Simulation summary

Task: estimate the ωB97M-V//ωB97X-D3(BJ) result for electron-impact ion-pair formation from gas-phase Mo(PH3) giving PH3⁺ + Mo⁻ (remark: not checked against measurements; a species has a lower, rearranged form).
Answer: thermochemical threshold energy at 0 K 9.35 eV

Task: estimate the ωB97M-V//ωB97X-D3(BJ) result for the gas-phase dissociative ionization e⁻ + SiH(NHtBu)2 → SiH(NHtBu)⁺ + NHtBu + 2 e⁻ (remark: not checked against measurements).
Answer: thermochemical threshold energy at 0 K 10.33 eV

Q: What does ωB97M-V//ωB97X-D3(BJ) give for the reaction CF2Br2(g) + e⁻ → CF2Br(g) + Br⁻(g) (remark: not checked against measurements)?
A: The thermochemical threshold energy at 0 K is -0.52 eV.

Q: What does r2SCAN-D4//ωB97X-D3(BJ) give for the gas-phase dissociative ionization e⁻ + SiMe2I → SiMe2 + I⁺ + 2 e⁻ (remark: not checked against measurements)?
A: The thermochemical threshold energy at 0 K is 13.06 eV.

Q: What does r2SCAN-D4//ωB97X-D3(BJ) give for the gas-phase dissociative electron attachment e⁻ + SnCl3(O2CH) → SnCl3⁻ + O2CH (remark: not checked against measurements)?
A: The thermochemical threshold energy at 0 K is -0.70 eV.

Q: What does PBE0-D3(BJ)//ωB97X-D3(BJ) give for the gas-phase ion-pair formation e⁻ + dioxane → C4H7O2⁺ (SMILES [CH]1COCCO1) + H⁻ + e⁻ (parent molecule: 1,4-dioxane) (remark: not checked against measurements)?
A: The thermochemical threshold energy at 0 K is 9.80 eV.

Q: What does PBE0-D3(BJ)//ωB97X-D3(BJ) give for the gas-phase dissociative ionization e⁻ + GeH3(OtBu) → GeH3 + OtBu⁺ (rearranged) + 2 e⁻ (remark: not checked against measurements)?
A: The thermochemical threshold energy at 0 K is 9.45 eV.

Task: estimate the ωB97M-V//ωB97X-D3(BJ) result for the gas-phase dissociative electron attachment e⁻ + Me2C=CH2 → CH3C(CH)CH3⁻ + H (parent molecule: isobutene) (remark: not checked against measurements).
Answer: thermochemical threshold energy at 0 K 4.03 eV

Q: What does B2GP-PLYP-D3(BJ)//ωB97X-D3(BJ) give for the reaction MoF2(OH)(g) + e⁻ → MoF2(g) + OH⁻(g) (remark: not checked against measurements)?
A: The thermochemical threshold energy at 0 K is 2.72 eV.

Task: estimate the CCSD(T)//ωB97X-D3(BJ) result for the gas-phase ion-pair formation e⁻ + SnH3(SiMe3) → SnH2(SiMe3)⁺ + H⁻ + e⁻ (remark: not checked against measurements).
Answer: thermochemical threshold energy at 0 K 9.09 eV

Q: What does PBE0-D3(BJ)//ωB97X-D3(BJ) give for the appearance of F⁺ from gaseous WHF2 under electron impact (co-products: WHF + 2 e⁻) (remark: not checked against measurements; a ground state's spin is unsure)?
A: The thermochemical threshold energy at 0 K is 23.18 eV.

Q: What does r2SCAN-D4//ωB97X-D3(BJ) give for the reaction RhBr(CO)(g) + e⁻ → Rh(CO)(g) + Br⁻(g) (remark: not checked against measurements)?
A: The thermochemical threshold energy at 0 K is -0.31 eV.

Q: What does B2GP-PLYP-D3(BJ)//ωB97X-D3(BJ) give for the appearance of Br⁺ from gaseous ZnClBr under electron impact (co-products: ZnCl + 2 e⁻) (remark: not checked against measurements)?
A: The thermochemical threshold energy at 0 K is 15.47 eV.

Task: estimate the ωB97M-V//ωB97X-D3(BJ) result for the dipolar dissociation (DD) channel e⁻ + PF2Cl → F⁻ + [PFCl]⁺ + e⁻ (gas phase) (remark: not checked against measurements).
Answer: thermochemical threshold energy at 0 K 10.60 eV

Task: estimate the r2SCAN-D4//ωB97X-D3(BJ) result for the gas-phase reaction of Ca(O2CH) with a free electron to produce Ca and the O2CH⁻ anion (remark: not checked against measurements).
Answer: thermochemical threshold energy at 0 K 1.61 eV

Task: estimate the r2SCAN-D4//ωB97X-D3(BJ) result for the gas-phase dissociative ionization e⁻ + AlMe(OH2) → AlMe + H2O⁺ + 2 e⁻ (remark: not checked against measurements).
Answer: thermochemical threshold energy at 0 K 12.70 eV

Task: estimate the CCSD(T)//ωB97X-D3(BJ) result for the gas-phase dissociative ionization e⁻ + GeMeF → GeMe + F⁺ + 2 e⁻ (remark: not checked against measurements).
Answer: thermochemical threshold energy at 0 K 22.79 eV

Q: What does ωB97M-V//ωB97X-D3(BJ) give for the gas-phase dissociative electron attachment e⁻ + Rh(SiH3)(CO)4 → Rh(CO)4 + SiH3⁻ (remark: not checked against measurements)?
A: The thermochemical threshold energy at 0 K is 1.30 eV.

Q: What does PBE0-D3(BJ)//ωB97X-D3(BJ) give for the gas-phase dissociative electron attachment e⁻ + n-C4F9 → C2F5⁻ + C2F4 (parent molecule: nonafluorobutyl radical) (remark: not checked against measurements)?
A: The thermochemical threshold energy at 0 K is -0.15 eV.

Task: estimate the r2SCAN-D4//ωB97X-D3(BJ) result for the gas-phase dissociative electron attachment e⁻ + BH3(PMe3) → BH2(PMe3) + H⁻ (remark: not checked against measurements).
Answer: thermochemical threshold energy at 0 K 3.07 eV

Task: estimate the CCSD(T)//ωB97X-D3(BJ) result for the gas-phase ion-pair formation e⁻ + Pd(allyl)H → Pd(allyl)⁺ + H⁻ + e⁻ (remark: not checked against measurements).
Answer: thermochemical threshold energy at 0 K 8.40 eV

Task: estimate the B2GP-PLYP-D3(BJ)//ωB97X-D3(BJ) result for the gas-phase dissociative electron attachment e⁻ + WO2Et2 → W(O)Et2⁻ (rearranged) + O (remark: not checked against measurements).
Answer: thermochemical threshold energy at 0 K 5.65 eV

Q: What does ωB97M-V//ωB97X-D3(BJ) give for the gas-phase DI channel e⁻ + OsF6 → 2e⁻ + OsF5⁺ + F (remark: not checked against measurements)?
A: The thermochemical threshold energy at 0 K is 14.56 eV.

Task: estimate the B2GP-PLYP-D3(BJ)//ωB97X-D3(BJ) result for the gas-phase ion-pair formation e⁻ + Rh(MeCp)(CO)2 → Rh(CO)2⁺ + MeCp⁻ + e⁻ (remark: not checked against measurements; a ground state's spin is unsure).
Answer: thermochemical threshold energy at 0 K 10.41 eV

Task: estimate the B2GP-PLYP-D3(BJ)//ωB97X-D3(BJ) result for the gas-phase dissociative electron attachment e⁻ + HfMe(OMe) → Hf(OMe) + CH3⁻ (remark: not checked against measurements).
Answer: thermochemical threshold energy at 0 K 2.97 eV

Task: estimate the PBE0-D3(BJ)//ωB97X-D3(BJ) result for dissociative electron ionisation of an isolated Al(SiCl3)Cl2 molecule into AlCl2⁺, neutral SiCl3 and 2 outgoing electrons (remark: not checked against measurements).
Answer: thermochemical threshold energy at 0 K 10.82 eV

Task: estimate the PBE0-D3(BJ)//ωB97X-D3(BJ) result for the gas-phase dissociative electron attachment e⁻ + Zn(OH)(acac) → Zn(acac) + OH⁻ (acac: acetylacetonato) (remark: not checked against measurements).
Answer: thermochemical threshold energy at 0 K 2.48 eV

Task: estimate the r2SCAN-D4//ωB97X-D3(BJ) result for the gas-phase dissociative ionization e⁻ + Ti(CH2SiMe3)Cl3 → TiCl3 + CH2SiMe3⁺ (rearranged) + 2 e⁻ (remark: not checked against measurements).
Answer: thermochemical threshold energy at 0 K 9.03 eV

Task: estimate the B2GP-PLYP-D3(BJ)//ωB97X-D3(BJ) result for the gas-phase electron-impact dissociative ionization ZrCl4(C2H4) + e⁻ → C2H4⁺ + ZrCl4 + 2e⁻ (remark: not checked against measurements).
Answer: thermochemical threshold energy at 0 K 10.52 eV

Q: What does ωB97M-V//ωB97X-D3(BJ) give for the gas-phase DI channel e⁻ + ZrH3 → 2e⁻ + ZrH2⁺ + H (remark: not checked against measurements)?
A: The thermochemical threshold energy at 0 K is 9.99 eV.

Task: estimate the r2SCAN-D4//ωB97X-D3(BJ) result for the gas-phase ion-pair formation e⁻ + InMe(OH)2 → InMe(OH)⁺ + OH⁻ + e⁻ (remark: not checked against measurements).
Answer: thermochemical threshold energy at 0 K 8.71 eV

Q: What does CCSD(T)//ωB97X-D3(BJ) give for the gas-phase dissociative ionization e⁻ + FeH2(CO) → FeH(CO) + H⁺ + 2 e⁻ (remark: not checked against measurements; a ground state's spin is unsure)?
A: The thermochemical threshold energy at 0 K is 15.47 eV.